First-principles data

Calculations on SrLa (P4/nmm) (in the CaLa lattice) with hybrid DFT (HSE06) yield a calculated E$_{g}$ of 0.00 eV.
Calculations on Na$_{2}$PtSe$_{2}$ (Cmc2$_{1}$) with r2SCAN+D3(BJ) yield a calculated E$_{g}$ of 1.15 eV.
With DSH, we obtain for CsLiS (R-3m) a calculated E$_{g}$ of 2.86 eV.
Calculations on KNa$_{2}$P (Pmmn) ((001) biaxial strain, ε = +1.5%) with AK13 yield a calculated E$_{g}$ of 3.22 eV.